WTc4CoIr2 (Amm2) | r2SCAN | computed bandgap energy: 0.00 eV
BaSr(CN2)2 (P4/nbm, #125) | HSE06 | computed bandgap energy: 3.98 eV
WBSe3 (P-3m1, #164) | an optimally tuned hybrid with spin-orbit coupling | computed bandgap energy: 1.53 eV
Sb(N3)3 (R-3, #148) | r²SCAN+rVV10 | computed bandgap energy: 2.99 eV
ScWN3 (I4/m, #87) | HSE06 | computed bandgap energy: 2.22 eV
RbScI3 (P63/mmc, #194) | HSE06 | computed bandgap energy: 1.19 eV
HgPdF6 (R-3, #148) | r²SCAN+rVV10 | computed bandgap energy: 2.11 eV
Sc8Ti13C19 (P-3, #147) | r2SCAN | computed bandgap energy: 0.00 eV
Gd12Al16Hf3O48 (R-3, #148) | HSE06 | computed bandgap energy: 5.47 eV
Tl3In5S8 (Cc, #9) | HSE06 | computed bandgap energy: 2.09 eV
Ba26TmO26N (I4mm, #107) | r²SCAN0 (remark: 4f levels left out) | computed bandgap energy: 3.05 eV
Ga32As8P23N (I222, #23) | r²SCANh | computed bandgap energy: 1.64 eV